Simulation summary

## gas-phase reaction Hf(SiCl3)(NMe2)3 → Hf(NMe2)3 + SiCl3
PBE0-D3(BJ) results
Hf-L bond length in the reactant (L = leaving ligand, bound through Si): 2.730 angstrom
sum of Wiberg-Mayer bond orders to the leaving ligand: 0.67
reciprocal of the compliance constant of the bond that breaks: 104 N/m
QTAIM charge of the leaving ligand in the reactant: -0.64 e
D$_e$ to unrelaxed fragments: 353 kJ/mol